First-principles data

Q: What does vdW-DF-C09 give for NaScSeTe (R3m, No. 160)?
A: The conduction-band effective mass is 0.62 mₑ.

Q: What does DFT (LDA) give for Al₂Na₂S₃Te (C2, No. 5)?
A: The mean atomic volume is 23.6 Å³ per atom.